First-principles data

* Ga₀.₇₅Sc₀.₂₅N, layered hexagonal, buckling suppressed by constraint, Lu dopant on 12.5% of cation sites, stress-free, one quasi-random Ga30Sc12Lu6N48 cell: HSE06 on r²SCAN+rVV10 geometries (remark: this method missed its lab check) calculated E_gap (counting any defect levels) 2.6 eV
* bare TiN(100), MoOCl4 adsorbed on a full inhibitor layer of acetylacetone (enol) (bound by Hacac → C5H7O2* + ½ H2; 3.4 per nm²), 1.78 nm² cell: rev-vdW-DF2//r²SCAN+rVV10 (remark: not checked against measurements; its electronic state is in doubt; the adsorbed precursor is ionized, so this holds only at about one per cell) non-dissociative adsorption energy (negative if bound) -2.22 eV